Simulation summary

rev-vdW-DF2 run on the reaction CH3CH(CH3)OH* → CH3CH(CH2)OH* + H* on Ru(0001) precovered with 1.3 PhEt per nm², 1.59 nm² cell, PhEt: ethylbenzene (remark: this method missed its lab check on clean surfaces' barriers; the clean surface's cell may differ in width) finished: transition-state energy relative to that on the clean surface, both referenced to the gas phase = 0.25 eV
CCSD(T) with measured sublimation enthalpies run on reaction Ni(dmap)2(g) + 2 SiH4(g) → Ni(s) + 2 SiH3OCH(CH2N(CH3)2)(CH3)(g) + H2(g), dmap: 1-dimethylamino-2-propoxide finished: change in enthalpy on reaction, ΔH, at 298 K = -1.64 eV
PBE0-D3(BJ)//ωB97X-D3(BJ) run on gas-phase dissociation RhCp(vtms)(CO) → RhCp(CO) + SiMe3(vinyl), vtms: vinyltrimethylsilane (remark: not checked against measurements; a ground state's spin is unsure) finished: BDE at 0 K = 2.13 eV
r²SCAN run on titanium nitride TiN [Fm-3m], ordered alloy formed by replacing 1 out of every 8 N atoms with B, neutral Ti8N7B cell of symmetry Fm-3m, in tension along [100], other stresses relaxed finished: energy relative to the unstrained structure at 1% tensile strain = 1.6 meV atom⁻¹, energy relative to the unstrained structure at 2.5% tensile strain = 9.0 meV atom⁻¹, energy relative to the unstrained structure at 5% tensile strain = 32.6 meV atom⁻¹, energy relative to the unstrained structure at 7.5% tensile strain = 66.4 meV atom⁻¹, energy relative to the unstrained structure at 10% tensile strain = 106.7 meV atom⁻¹, energy relative to the unstrained structure at 12.5% tensile strain = 150.4 meV atom⁻¹
r²SCAN run on clean W(110) surface after addition of 7.1 H/nm², recoil ejection of H from the surface, kick along the outward normal to the H atom, which has 3 H-W bonds to the surface and is outermost, 0.85 nm² cell at 0 K (remark: this method missed its lab check on differences between elements' cohesive energies) finished: ΔE for removal of neutral H to infinity (all atoms frozen) = 3.14 eV
rev-vdW-DF2//r²SCAN+rVV10 run on initially bare hexagonal La2O3(0001), after adsorbing 1.7 HCl per nm², 1.20 nm² cell finished: modification-induced vacuum level shift, measured against the potential deep inside the slab = 0.35 eV
harmonic transition-state theory on r²SCAN+rVV10//rev-vdW-DF2 run on reaction Mo((CH3)3CN)2Cl2* → Mo((CH3)3CN)2Cl* + Cl* on Mo(110) precovered with 5.7 CH3 per nm², 1.75 nm² cell (remark: the same calculation in rev-vdW-DF2 missed its lab check on clean surfaces' barriers; the saddle has no imaginary mode on a rigid slab; may be too fast, as any rise to the separated fragments isn't counted) finished: log10 of the reactive sticking coefficient at 300 °C, neglecting site blocking by the layer = 0.0
r²SCAN+rVV10 run on non-polar orthorhombic (Pbcn) HfO2 with Al on 6.25% of the cation sites and H on 3.12% of the anion sites, stress-free, one quasi-random Hf30Al2O62H2 cell (remark: not checked against measurements) finished: computed E_gap (counting any defect levels) = 5.20 eV
r²SCAN on HSE06 geometries run on monoclinic HfO2, nearest-neighbor Y(Hf)–La(Hf) pair, charge -1, spin 1/2, about C1 symmetry, nucleus: O with 1 O at 2.13 Å, 3 Hf at 2.20 to 2.21 Å and 1 Y at 2.46 Å, 2.13 Å from the atom with the most spin (remark: this charge is never the stable one) finished: ¹⁷O quadrupole coupling constant = -5.51 MHz, net spin within the atom's Voronoi cell = 0.370 electrons
r²SCAN+rVV10 run on ZnF2(110) facet, ligand transfer F* + SOCl2 → Cl* + SOFCl, which hands Cl to a top Zn atom (originally bonded to 5 F), 1.65 nm² cell finished: new chlorine–zinc bond length in the product = 2.65 Å
r²SCAN run on non-crystalline In–Ga–Zn oxide with [In]:[Ga]:[Zn] = 2:1:3, H atom (neighbours In at 1.90 Å (which has 5 O), In at 2.06 Å (5 O); nearest O at 2.60 and 2.72 Å) at an O vacancy holding one H (charge 0; as H on metal; the missing O was bonded to 1 In and 2 Zn; nearest metals Zn at 1.9 Å, In at 2.2 Å, Zn at 2.2 Å, In at 2.8 Å and Zn at 3.1 Å) (remark: not checked against measurements; a learned potential made the glass; it may ionize in a larger cell; this form is never the stable one in HSE06) finished: A_iso(¹H) = 90.6 MHz, principal hyperfine parameter A_ii of ¹H (smallest in magnitude) = 87.0 MHz, A_mid(¹H) (hyperfine principal value of intermediate magnitude) = 87.4 MHz, ¹H hyperfine interaction along the principal axis of strongest coupling = 97.6 MHz
HSE06 run on Si vacancy near the interface of nitrided SiO2 on the polar faces of 4H-SiC, 3.8 Å into the 4H-SiC from interface 2, the C face, (000-1), of 4H-SiC against nitrided SiO2, at a site bonded to 4 C (remark: one site in one model; a metastable level; the defect moves or rebonds away from this site; this method missed its lab check) finished: (0/-1) charge transition level above the VBM of 4H-SiC = 1.98 eV, E_C − ε(0/-1) of 4H-SiC = 1.15 eV, thermodynamic charge-state transition energy (0/-1) measured from the valence band top of amorphous SiO2 = 4.29 eV, (0/-1) charge transition level below the CBM of amorphous SiO2 = 3.18 eV
PBEsol on HSE06 geometries run on cubic Y2O3, nearest-neighbor Ge(Y)–Al(Y) pair, charge 0, spin 1/2, on the Y site with 6 O at a mean 2.28 Å and the Y site with 6 O at a mean 2.28 Å, about C1 symmetry, nucleus: Al with 4 O at 1.82 to 1.89 Å, part of the defect, 3.87 Å from the atom with the most spin (remark: this charge is never the stable one; the isotropic part lacks core polarization) finished: ²⁷Al isotropic hyperfine coupling constant = 0.44 MHz, axial part b of the aluminum-27 hyperfine interaction (A∥ = A_iso + 2b) = -0.25 MHz
rev-vdW-DF2 run on one Ir atom filling a single Ni vacancy 5.0 Å beneath the Ni/Si-terminated (010) facet of NiSi, axes b < a < c (remark: this method missed its lab check on pure metals) finished: E_sub (Ir from Ir(s), Ni to FM Ni(s)) = -0.27 eV
DD-PBE0 on HSE06 geometries run on bixbyite In2O3 [Ia-3], Tc(In), charge +3, spin 1/2, on the In site with 6 O at a mean 2.19 Å, about C2 symmetry finished: integrated spin density summed over all In sites = 0.03 electrons, integrated spin density summed over all O sites = 0.20 electrons, integrated spin density summed over all Tc sites = 0.78 electrons
ωB97M-V//ωB97X-D3(BJ) run on gas-phase dissociative ionization e⁻ + Cr(CO)4(PMe3) → Cr(CO)3(PMe3) + CO⁺ + 2 e⁻ (remark: not checked against measurements) finished: 0 K thermochemical threshold energy = 15.83 eV
HSE06 run on zinc-blende Si0.5Ge0.5, Mn(i), an ordered alloy, charge 0, spin 3/2, about C3v symmetry, nucleus: Ge with 4 Si at 2.38 to 2.40 Å, 4.9 Å from the atom with the most spin (remark: the ground state is unsure; the isotropic part lacks core polarization) finished: smallest-magnitude principal value of the ⁷³Ge hyperfine tensor = -3.23 MHz, intermediate-magnitude principal value of the ⁷³Ge hyperfine tensor = -3.23 MHz, germanium-73 hyperfine interaction along the principal axis of strongest coupling = -4.48 MHz
r²SCAN+rVV10 run on single Cl adatom on the Os(0001) surface finished: shortest distance to an Os atom at the most stable adsorption site = 2.50 Å, height above the topmost atom of the clean surface at the most stable adsorption site = 1.95 Å, Bader charge q in the most favorable site = -0.44 e, Hirshfeld spin moment (absolute value) of the adsorbed atom at its global-minimum adsorption site = 0.00 μ_B, ΔE_hcp-fcc = 0.082 eV
rev-vdW-DF2 run on layer of Ru adatoms on the (110) surface of RuAl with mixed Al-Ru termination, 1.01 nm² cell finished: Φ(θ = 1.0 nm⁻²) = 4.67 eV, average Bader charge per adsorbate at a coverage of 1.0 nm⁻² = -0.73 e, Φ(θ = 15.8 nm⁻²) = 5.31 eV, average Bader charge per adsorbate at a coverage of 15.8 nm⁻² = -0.27 e, Φ(θ = 16.8 nm⁻²) = 5.03 eV, average Bader charge per adsorbate at a coverage of 16.8 nm⁻² = -0.25 e
RPBE on r²SCAN geometries run on vanadium aluminum carbide V2AlC [P63/mmc], Mg diffusion via vacancies, on Al's site, paired with a vacancy of Al (remark: the same calculation in r2SCAN missed its lab check; diffusion in real samples may be far faster) finished: activation energy of diffusion with equilibrium vacancies, referenced to bulk Al = 3.50 eV
G0W0@ωB97X-D3(BJ)//ωB97X-D3(BJ) run on gaseous Fe(OH)(Me-amd), name: (N,N'-dimethylacetamidinato)(hydroxo)iron (remark: not checked against measurements) finished: binding energy of occupied level 13, counted from the highest, with levels of like energy grouped = 11.7 eV, binding energy of occupied level 14, counted from the highest, with levels of like energy grouped = 11.8 eV, binding energy of occupied level 15, counted from the highest, with levels of like energy grouped = 12.0 eV, binding energy of occupied level 16, counted from the highest, with levels of like energy grouped = 12.9 eV, binding energy of occupied level 17, counted from the highest, with levels of like energy grouped = 13.2 eV, binding energy of occupied level 18, counted from the highest, with levels of like energy grouped = 13.7 eV
binary-encounter-Bethe (BEB) theory on G0W0 levels//ωB97X-D3(BJ) run on gaseous Pd(allyl)H, name: (allyl)hydridopalladium (remark: not checked against measurements) finished: electron-impact TICS at 70 eV = 15.5 Å², electron-impact TICS at 100 eV = 15.1 Å², electron-impact TICS at 200 eV = 12.1 Å², electron-impact TICS at 500 eV = 7.24 Å², electron-impact TICS at 1000 eV = 4.42 Å²
r²SCAN+rVV10 run on α-cristobalite SiO2(101) surface with 4.9 single silanol groups per nm², band of the skeletal bend at C bonded to three C and Hf (mixed with the skeletal bend at Hf bonded to six C and two O; skeletal bend at CH bonded to two C and Hf; the lower in wavenumber of 2 such; one mode per cell) at the reacting site after the step O-H* + Hf(MeCp)2Me(OMe) → O-Hf(MeCp)Me(OMe)* + MeCpH, 1.6 nm² cell (remark: such values missed their lab check in r2SCAN+rVV10; the product may have lower forms) finished: band position (harmonic approximation) = 336 cm⁻¹, harmonic freq. (deuterated, H → D) = 294 cm⁻¹
LAK on r²SCAN geometries run on amorphous indium gallium oxide with an atomic In:Ga ratio of 1:2, O atom (bonded to 1 In and 2 Ga; 3.52 Å from the defect) at interstitial H (charge +1; as a hydroxyl; nearest metals Ga at 2.5 Å, In at 2.6 Å, Ga at 2.6 Å, In at 2.7 Å and In at 2.9 Å) (remark: such values missed their lab check; a learned potential made the glass) finished: C_Q (e²qQ/h) of ¹⁷O = 3.01 MHz